Computed values

Compound; Symmetry; System; Functional; Remark; Result
diamond cubic elemental silicon; Fd-3m, #227; N_Si-Pt_Si, charge 0, spin 1/2, about C1 symmetry, nucleus: Si with 4 Si at 2.35 to 2.37 Å, 3.83 Å from the atom with the most spin; HSE06; "this charge is never the stable one; the isotropic part lacks core polarization"; "isotropic ²⁹Si hyperfine coupling a -39.2 MHz; axial ²⁹Si hyperfine coupling b (A∥ = a + 2b) -4.50 MHz"
SiOCH, modeled as methylated amorphous SiO2 with 2.8 Si-CH3 and 1.4 OH per nm²; -; butanal adsorbed, 1.45 nm² cell; transition-state theory on ωB97M-V//r2SCAN+rVV10; "not checked against measurements; one patch of a glass that a learned potential made; the slab may have a lower form"; "Arrhenius activation energy of molecular desorption (250 °C) 0.76 eV; log10 of the rate constant of molecular desorption in s⁻¹ (150 °C) 8.3; log10 of the rate constant of molecular desorption in s⁻¹ (250 °C) 10.1; log10 of the rate constant of molecular desorption in s⁻¹ (350 °C) 11.2; log10 of the rate constant of molecular desorption in s⁻¹ (450 °C) 12.1"
electron-impact fragmentation of Co(SiH3)(CO)3 gas into the positive ion Co(CO)3⁺ and the negative ion SiH3⁻; -; -; ωB97M-V//ωB97X-D3(BJ); "not checked against measurements; far from the other functionals; the double hybrid and the other functionals disagree"; thermochemical threshold energy at 0 K 7.40 eV
(2×2)-O_fcc/Ir(111) at θ_O = 0.25; -; N atom (bonded to H and 2 C, and to Ir of the surface) of intact adsorbed pyrrole, coverage 0.98 per nm²; PBEsol ΔSCF on r2SCAN+rVV10 geometries; "its lab check passed, but had no case like this; a bond of the surface opens"; core-level N 1s binding energy (from the Fermi level, calibrated to one measured line) 399.62 eV
amorphous In-Ga-Zn oxide (In:Ga:Zn = 1:1:2); -; In atom (bonded to 5 O at 2.04 to 2.23 Å), defect-free, quenched sample 2; LAK on r2SCAN geometries; "such values missed their lab check, which had only other elements; a learned potential made the glass; the sign means little, as η is near 1"; quadrupole coupling C_Q of ¹¹⁵In -308 MHz
F_O defect in a-Ga-Zn-O (Ga/Zn = 5/1); -; at an O site originally bonded to Ga at 1.82 Å, Ga at 1.84 Å, Ga at 1.95 Å, Fermi level at the conduction band minimum, against ½F2 and ½O2; r²SCAN; "a learned potential made the glass; not checked against measurements; one site in one model; may include the glass's own relaxation"; formation energy (charge +1) 0.23 eV
bulk AlF3; R-3c; etch reaction AlF3(s) + CH4(g) → AlF2(CH3)(g) + HF(g); HSE06-D3(BJ)//r2SCAN+rVV10; only r2SCAN+rVV10 has a lab check's verdict; overall reaction energy per atom removed 4.77 eV
diamond-cubic Ge; Fd-3m; Al on Ge's site next to C on Ge's site, at the measured lattice, charge -1, atom: Al with 1 C at 2.06 Å and 3 Ge at 2.50 to 2.51 Å, part of the defect; PBEsol ΔSCF on r2SCAN geometries; "such values missed their lab check, which had only other elements; one k-point can split like atoms by about 0.3 eV"; core-level Al 2p binding-energy shift (relative to Al on Ge's site at charge -1) 0.48 eV
monoclinic hafnium(IV) oxide; -; H_i-O_i, charge -1, C1 symmetry, atom: the defect's H, with 1 O and 2 Hf as neighbours; r²SCAN; -; "on-site force constant (stiffest axis, with all other atoms held) 46.6 eV/Å²; on-site force constant (middle axis, with all other atoms held) 3.73 eV/Å²; on-site force constant (softest axis, with all other atoms held) 2.42 eV/Å²; harmonic zero-point energy with H less that with D 95 meV"
initially bare amorphous InGaZnO4, after adsorbing 12.0 HCl per nm²; -; 1.16 nm² cell; r2SCAN+rVV10; "a rebuilt layer, which a real surface needn't reach; from a provisional projection; one patch of a glass that a learned potential made"; "mean ICOHP of the intact back bonds to O before the modification (surface In bonded to 1 Cl of the added atoms) -3.81 eV; mean ICOHP of the intact back bonds to O after the modification (surface In bonded to 1 Cl of the added atoms) -3.99 eV"
H-transfer step from adsorbed CH3CHCH2 to the W(110) surface, CH3CHCH2* → CH3CHCH* + H*; -; -; rev-vdW-DF2; -; "C-H distance in the transition state (breaking bond) 1.63 Å; magnitude of the transition state's imaginary frequency (rigid slab) 811 cm-1; net Bader charge on the adsorbate in the transition state -1.04 e; zero-point correction to the forward barrier -0.13 eV"
β-Si3N4(0001) with 6.0 OH and 6.0 NH per nm²; -; reaction O-H* + Ru(cymene)(chd) → O-Ru(chd)(cymene·H)* (Ru(cymene)(chd) = (1,3-cyclohexadiene)(p-cymene)ruthenium), 1.50 nm² cell, gas at 10 Pa; transition-state theory on ωB97M-V//r2SCAN+rVV10; "r2SCAN+rVV10 missed its lab check on sticking probabilities; a lower path may exist; the saddle may be that of another motion; the slab has a lower form; with estimated vibrations"; log10 of the rate constant of the reaction from the adsorbed state in s⁻¹ (250 °C) -5.7
zincblende Si0.5Ge0.5; -; Cu_i, an ordered alloy, charge 0, spin 1/2, about Td symmetry, nucleus: Ge with 4 Si at 2.40 to 2.41 Å, 4.86 Å from the atom with the most spin, mean of 4 alike; r2SCAN on HSE06 geometries; "probably depends on the cell's size; the isotropic part lacks core polarization"; "isotropic ⁷³Ge hyperfine coupling a -31.8 MHz; axial ⁷³Ge hyperfine coupling b (A∥ = a + 2b) -0.91 MHz"
freestanding (011)-oriented Hf0.5Zr0.5O2 thin film 8 cation layers thick, cut from the ferroelectric orthorhombic Pca2_1 phase; -; polar axis c, Hf and Zr in alternate planes, with 1 × (O replaced by 2 F) on each face per 37 Å² cell, faces named by its polarization as cut; r2SCAN+rVV10; not checked against measurements; energy of the crystal that it was cut from relative to the bulk monoclinic (P21/c) phase 38.7 meV per cation
α-quartz GeO2; P3121; vacancy of O next to a vacancy of O, charge +1, spin 1/2, about C1 symmetry, nucleus: O with 2 Ge at 1.73 to 1.76 Å, 3.88 Å from the atom with the most spin; PBEsol on HSE06 geometries; this charge is never the stable one; "isotropic ¹⁷O hyperfine coupling a -16.1 MHz; axial ¹⁷O hyperfine coupling b (A∥ = a + 2b) -8.21 MHz; quadrupole coupling eQVzz/h of ¹⁷O -7.24 MHz; net spin on the atom (in its Voronoi cell) 0.049 electrons"
intermediate in the aqueous cleavage of the Si-H bond of Si(OH)-H on an edge of a ten-atom cage cut from silicon and capped with H, as on a (100) face (a cluster model of silicon) by F⁻; -; "3 further explicit waters, etchant at 1 mol/L, associative path; at this point: adduct"; ωB97M-V/SMD//B3LYP-D4; -; "Si-H Wiberg bond order (bond to the leaving group) 0.84; intrinsic atomic orbital charge on the central Si 1.05 e; intrinsic atomic orbital charge on the leaving H -0.20 e; Si-F Wiberg bond order (new bond) 0.42"